Computed values

Within EV93, Au<sub>2</sub>MgSiSeTe<sub>3</sub> (P1, #1) is found to have a hole mass (harmonic mean over directions) of 0.766 m_e.
Within OFR2, As<sub>2</sub>SeTe<sub>2</sub> (R-3m, #166) is found to have a hole mass (harmonic mean over directions) of 0.272 m_e.
Within r²SCAN+rVV10, SnSi<sub>5</sub>C<sub>6</sub> (R3, #146) (uniaxial ε_[0001] = -3%, ε<sub>⊥</sub> = 0) is found to have a hole mass (harmonic mean over directions) of 0.709 m_e.
Within PBEsol+D3(BJ), MgLi2SnS4 (I-42m) (remark: doubtful) is found to have a hole mass (harmonic mean over directions) of 0.676 m_e.